First-principles data

| crystal | system | functional | remark | result |
|---|---|---|---|---|
| transition state of the gas-phase reaction Hf(MeCp)2(CH3)2 + Si(OH)2(OSiH3)2 → Hf(OSi(OH)(OSiH3)2)(MeCp)2(CH3) + CH4 | singlet path; second reactant: a molecular model of a geminal silanol; surface modeled: silica | ωB97X-D3(BJ) | - | r(Hf–C) for the bond being broken 2.51 Å; Mayer bond order for the Hf-C bond being cleaved 0.76; r(H–O) for the bond being broken 1.05 Å; Mayer bond order for the H-O bond being cleaved 0.60; r_Hf–O (forming bond) 2.34 Å; Mayer bond order of the forming Hf-O bond 0.32 |
| transition state of the gas-phase reaction Hf(CH3O)(MeCp)2(CH3) + cyclo[CH2SiH2CH2SiH2] → Hf(CH2SiH2CH2SiH2(cyclo[CHCHCHCHC(CH3)]))(CH3O)(MeCp)(CH3) | singlet path; second reactant: a molecular model of a carbosilane ring of two Si; surface modeled: a low-k organosilicate | ωB97X-D3(BJ) | another of the model's groups binds in the highest saddle, which may lie too low | r(Hf–C) for the bond being broken 2.60 Å; Mayer bond order for the Hf-C bond being cleaved 0.62; r(Si–C) for the bond being broken 2.01 Å; Mayer bond order for the Si-C bond being cleaved 0.77; r_Hf–C (forming bond) 2.54 Å; Mayer bond order of the forming Hf-C bond 0.40 |